At the HSE06 level, S on O's site next to S on O's site in beta-Ga2O3 [C2/m] (charge +1, spin 1/2, on the O site with 3 Ga at a mean 1.91 Å and the O site with 3 Ga at a mean 1.91 Å, about Ci symmetry, nucleus: Ga with 3 O at 1.81 to 1.83 Å and 1 S at 2.22 Å, 2.22 Å from the atom with the most spin, mean of 2 alike) (remark: this charge is never the stable one) shows a ⁶⁹Ga quadrupole coupling constant of 25.1 MHz, a η_EFG of 0.66, a site spin magnetisation (Voronoi-cell integration) of -0.002 electrons, a PAW-sphere s spin population of the atom of -0.002 electrons and an integrated p spin density inside the atomic PAW sphere of -0.003 electrons.
At the DD-PBE0 on HSE06 geometries level, B on Ga's site next to Fe on Ga's site in wurtzite GaN [P63mc] (charge 0, spin 5/2, about C1 symmetry, nucleus: Ga with 4 N at 1.94 to 1.95 Å, 3.22 Å from the atom with the most spin) (remark: the sign means little, as η is near 1) shows a ⁶⁹Ga quadrupole coupling constant of -1.72 MHz.